Computed values

With DD-PBE0 on HSE06 geometries, we obtain for a gallium-site vacancy in ZB GaAs (charge -2, spin 1/2, about C3v symmetry, nucleus: As with 3 Ga at 2.43 to 2.44 Å, 3.7 Å from the atom with the most spin, mean of 3 alike) (remark: sensitive to the k-mesh) a CQ(⁷⁵As) of -44.0 MHz and a site spin magnetisation (Voronoi-cell integration) of 0.034 electrons.